AM05 gives K2NaTaO8 [I-42m] (remark: without LO-TO splitting) a highest Γ-point phonon frequency of 883 cm^-1.

MS2 predicts that SrPbF6 [P312] (remark: doubtful) has a hole effective mass m_h* harmonically averaged over directions of 6.383 m_0.

SevenNet-0 (machine-learned potential) predicts that Y2RuTe [R-3m] has a bulk modulus B_0 of 56 GPa.

HSE predicts that lanthanum disilicate [C2/m] has a CBM effective mass of 0.58 m_0.

HSE predicts that Ca3Zn [P-6m2] has an elastic stiffness c33 of 40.29 GPa, an elastic stiffness c44 of 9.41 GPa, a VRH Poisson's ratio of 0.362, a longitudinal acoustic velocity (polycrystalline average) of 3.626 km/s, an isotropic aggregate V_S of 1.688 km/s and a θ_D from the mean sound velocity of 169.6 K.

GGA-PBEsol gives MnInAl [P42/mmc] (remark: not the ground state) a bulk modulus B_0 of 91 GPa.

HSE gives Ga4NAs2Bi [I-42m] an enthalpy of formation of -0.2 eV per atom.

r²SCAN gives Ru2Ti2CN [Pm] a crystallographic density D_x of 7.656 g/cc, an average nearest-neighbour interatomic distance of 2.043 Å, a unit-cell edge length a of 4.716 Å, a b of 3.013 Å, a unit-cell parameter c of 4.944 Å and a conventional-cell β of 90.25 °.

GGA-PBEsol predicts that LiAuH2 [R-3m] (remark: without LO-TO splitting) has a highest Γ-point phonon frequency of 2005 cm^-1.

r²SCAN+SOC gives HfZr3P2 [I4mm] (on the lattice of HfTi3P2) a density of states within about 0.2 eV of the Fermi energy of 0.430 states/eV per atom.

r²SCAN predicts that HfGeSe [P4/nmm] has a theoretical E_g of 0.0 eV.

AM05 predicts that Hf2WAl3 [R-3m] (+3% uniaxial strain along [0001]) has a density of states within about 0.2 eV of the Fermi energy of 0.658 states/eV per atom, a ΔE vs. the undeformed cell of 10.80 meV/atom and a uniaxial stress (tension positive) of 6.779 GPa.

r²SCAN+SOC gives Ta3MoGa2C2 [P3m1] a density of states within about 0.2 eV of the Fermi energy of 0.408 states/eV per atom.

DFT-LDA predicts that Sc2RhAu [P4/mmm] has a theoretical E_g of 0.0 eV.

MACE-MPA-0 (machine-learned potential) predicts that Ba2VO4 [I4/mmm] (+2% biaxial strain in the (100) plane) has a volume per atom of 16 Å3/atom.

r²SCAN predicts that Cd3Sn3S4Se2 [P3m1] has an elastic stiffness c44 of 34.02 GPa, a VRH Poisson's ratio of 0.309, a longitudinal acoustic velocity (polycrystalline average) of 4.223 km/s, an isotropic aggregate V_S of 2.220 km/s and a θ_D from the mean sound velocity of 259.1 K.

rVV10 gives 3R-niobium disulfide [R3m] (+1.5% shear strain between [11-20] and [0001]) a wavenumber of the lowest-lying optical phonon at the Brillouin zone centre (negative if imaginary) of 202.0 cm^-1.

HSE gives K2ZnGeCl6 [R3] (-1.5% biaxial strain in the (10-10) plane) a wavenumber of the lowest-lying optical phonon at the Brillouin zone centre (negative if imaginary) of 31.28 cm^-1.

GGA-PBEsol predicts that ordered PbSe0.8Te0.2 [R-3m] (+2% biaxial strain in the (0001) plane, other dimensions held) has a theoretical minimum direct band gap of 0.385 eV.

r²SCAN gives CaZrSb [P4/nmm] a volume per atom of 27 Å3/atom.

BLYP predicts that Sn2CN4 [Aea2] (-1.2% uniaxial strain along [001]) has a ΔE vs. the undeformed cell of 0.660 meV/atom and a uniaxial stress (tension positive) of -0.897 GPa.

TASK predicts that BeCdGe2As4 [I-4] has a CBM effective mass of 0.22 m_0.

HSE gives ZrCoNiSi2 [I-4m2] (+2% uniaxial strain along [001]) (remark: without LO-TO splitting) a highest Γ-point phonon frequency of 470 cm^-1.

GGA-PBEsol predicts that NiAs-type TiAs [P63/mmc] has a phonon resistivity ρ_ph perpendicular to c at T = 300 K of 51.02 μΩ-cm, a c-axis ρ_e-ph at 300 K of 24.66 μΩ-cm, an EPC constant λ of 0.344 and an electron mean free path λ (300 K) of 3.606 nm.